DFT results

1. pristine Cu2O(111), surface O atom (bonded to H and 3 Cu; 0.1 Å below the adsorbate-free surface's top heavy atom) beside reacted HF (split into F (on Cu) and H (on O)), adsorbed at an areal density of 0.81/nm²: PBEsol ΔSCF on r2SCAN+rVV10 geometries (remark: its lab check passed, but had no case like this; another termination may be more stable; the surface is metastable, as it has a lower form; includes a rearrangement of the slab; other products may be lower) O 1s BE (vs. E_vac of the adsorbate-free surface, one-point calibration to experiment) 538.04 eV, ΔBE(O 1s) vs. the substrate peak 2.03 eV
2. a single Cu adatom on bare anatase TiO2(101): r2SCAN+rVV10 minimum adatom–O distance at the TS of the lowest-barrier hop 1.89 Å, adatom z coordinate at the saddle point of the easiest hop, with the clean surface's topmost atom at z = 0 0.66 Å, Bader partial charge at the lowest-barrier hop's transition state 0.77 e, magnitude of the Hirshfeld atomic spin population N↑ − N↓ of the adatom at the easiest hop's saddle point 0.00 μB
3. clean AlN(10-10), ordered monolayer of the phosphonic acid C11H23O3P (R-PO(OH)2 → RPO3H* + H*, R = undec-10-enyl, H* on a surface anion), areal density 3.24 nm⁻², 1-molecule supercell: r2SCAN+rVV10 on rev-vdW-DF2 geometries (remark: this kind of calculation missed its lab check; such changes were mostly too negative; protons moved, so the layer isn't quite the equation's product) change in work function after coating, taken as the vacuum-level step with band bending neglected 1.05 eV
4. amorphous gallium-zinc oxide (2:1 Ga:Zn), O atom (bonded to 1 Ga and 2 Zn; 3.01 Å from the defect) at an O vacancy with one H 4.1 Å away (charge -1; as H on metal; the missing O was bonded to 2 Ga and 1 Zn; the metals nearest to the vacant site are Zn at 1.3 Å, Ga at 1.4 Å, Ga at 2.5 Å, Ga at 3.3 Å and Ga at 3.7 Å): r2SCAN (remark: such values missed their lab check; a learned potential made the glass; metals trap two of the electrons; includes a lasting rearrangement of the glass) nuclear quadrupole coupling constant C_Q of ¹⁷O 4.38 MHz, electric field gradient asymmetry parameter 0.83